Calculated properties

Crystal & System & Theory & Remark & Result \\
\hline
zinc-blende gallium monophosphide & (Si$_{\mathrm{Ga}}$–Cd$_{\mathrm{Ga}}$) defect complex, charge 0, Cs symmetry, local vibrational mode: the 2nd highest of 3 & PBEsol at r2SCAN's lattice & - & ω$_{harm}$ (64-site cell, 1 k-point) 446 1/cm \\
In-Ga-O in the amorphous phase (In:Ga at. ratio 3:1) & O atom (bonded to 2 In and 1 Ga; 3.57 Å from the defect) at interstitial H (charge -1; as a hydroxyl; nearest metals In at 2.5 Å, In at 2.5 Å, In at 2.8 Å, In at 3.0 Å and In at 3.3 Å) & r2SCAN & not checked against measurements; a learned potential made the glass; it may ionize in a larger cell; metals trap two of the electrons, and in HSE06 such forms are almost never as stable as charge +1; includes a lasting rearrangement of the glass; without the cell's charged background, about 0.2 eV higher per unit of positive charge; with the core hole its sign may differ & initial-state contribution to the O 1s binding energy shift from the average over O atoms in the defect-free film -0.72 eV; initial-state contribution to the O 1s binding energy shift, referenced to the same atom with no defect present -0.27 eV \\